Computed values

## Al (space group Fm-3m), substitutional-interstitial Mn-H pair (Mn on the Al site), 108-site supercell
DFT (r2SCAN) results
d(Mn–H) in the lowest-energy structure found: 1.73 Å

## gaseous MnH(CO)5⁻, doublet, anion of: pentacarbonylhydridomanganese
ωB97X-D3(BJ) results
Mn–H separation: 1.583 Å
distance from the Mn centre to the nearest ligand C atom: 1.783 Å
longest Mn–C distance from the central atom to a ligand: 2.332 Å
smallest C–Mn–C valence angle: 83 deg
maximum C-Mn-C angle: 174 deg
C-Mn-H bond angle (min.): 78 deg